crystal & case & theory & remark & thermochemical threshold at 0 K [eV] \\
\hline
gas-phase dissociative ionization e⁻ + InBr3(PMe3) → InBr3 + PMe3⁺ + 2 e⁻ & - & PBE0-D3(BJ)//ωB97X-D3(BJ) & not checked against measurements & 9.11 \\
gas-phase electron-impact dissociative ionization (SiF$_{3}$)$_{2}$O + e⁻ → SiF$_{3}$OSiF$_{2}$⁺ (rearranged) + F + 2e⁻ & parent molecule: hexafluorodisiloxane & ωB97M-V//ωB97X-D3(BJ) & not checked against measurements & 15.23 \\